K4MgNi3F12 (Im-3m, No. 229) by r²SCAN0 (remark: not the ground state; doubtful: it includes the strain energy of another functional's geometry) → formation energy referenced to the Pm-3m phases of KNiF3 and KMgF3 -1.740 meV/atom